DFT results

According to TPSS, ordered Cs0.25Rb0.75MgP (I4mm) has a directionally averaged hole effective mass (harmonic mean) of 0.769 mₑ.
At the HISS+SOC level, CdHg2SeTe2 (Imm2) (remark: doubtful: the gap is so narrow that the bands may be inverted) shows a directionally averaged hole effective mass (harmonic mean) of 0.063 mₑ.
At the PBEsol level, Al2InGa3PAs5 (R3) shows a directionally averaged hole effective mass (harmonic mean) of 0.157 mₑ, a median optical transition energy of 3.737 eV and a ΔE_mix vs. R3 In3Ga3PAs5 and R3 Al3Ga3PAs5 of -0.723 meV per atom.
At the r2SCAN level, Cu2ZnCl4 (I-42m) shows a directionally averaged hole effective mass (harmonic mean) of 1.982 mₑ.